Task: estimate the BLYP result for Al2Ti2O7 (Fd-3m) (remark: doubtful: it includes the strain energy of another functional's geometry).
Answer: formation energy per atom -2.73 eV atom⁻¹